Simulation summary

Within r2SCAN+rVV10, D019 WIr3 is found to have an E_f of -0.4 eV/atom.